Computed values

Task: estimate the MS1 result for the lead tin sulfide PbSnS2 (R-3m) ((0001)-plane biaxial strain: +1.5%, cell clamped out of plane).
Answer: strain energy Es 4.098 meV atom⁻¹ and average of the two in-plane principal stresses (tension taken as positive) 1.753 GPa